Within rev-vdW-DF2, Hf(CH3O)(MeCp)2 adsorbed on Hf/N-terminated HfN(100) is found to have a longest C-C bond length within the adsorbate of 1.50 Å, a Hf-O bond length within the adsorbate of 2.20 Å and a C-O bond length within the adsorbate of 1.41 Å.